r2SCAN meta-GGA predicts that WAlO4 [Cmmm] (-3% uniaxial strain along [001]) has a longest distance from O to its first shell of neighbours of 1.994 Å and a mean transverse strain of 0.794 %. r2SCAN+SOC gives ZrNbSb [I4/mmm, No. 139] an energy of formation of -0.63 eV/atom. DFT (PBEsol) gives InCdVBr₆ [P312, No. 149] an energy of formation of -0.92 eV/atom. MN15-L predicts that alpha-oxygen (at 4.5 gigapascals) has a largest spin moment on one atom of 0.838 μB. DFT (PBEsol) gives Cd₃SSeTe [Imm2, No. 44] (cell parameters taken from Hg₃SSeTe) a calculated band gap of 0.41 eV. SevenNet-0 (machine-learned potential) gives PdSbAs [Pmn2₁, No. 31] (+1.6% biaxial strain parallel to (001)) (remark: doubtful: it relaxed to a cell whose proportions differ from the given one's by over 8%) a lowest optical phonon at the zone centre (negative if imaginary) of 31.36 cm⁻¹. HSE06 hybrid DFT gives ScPt₂Zn [P4/mmm, No. 123] a calculated band gap of 0.00 eV. rVV10 predicts that Sc2AsPSe8 [P1] has a volume of 26.0 Å³/atom. DFT (PBEsol) gives Sr₂PdZn [R3m, No. 160] a phonon-limited resistivity at 300 K of 15.1 μΩ cm. DSH predicts that AlB₄N₅ [I-4, No. 82] has a calculated band gap of 6.00 eV. r2SCAN+D3(BJ) gives AgIn₂PS₂ [I-4m2, No. 119] a calculated smallest direct gap of 0.567 eV. MS1 gives hafnium monosulfide [F-43m, No. 216] a density of states within about 0.2 eV of the Fermi level of 1.167 states/eV per atom, a mean Fermi velocity of 3.356 10⁵ m/s and an energy relative to the P-6m2 structure of 793.7 meV/atom.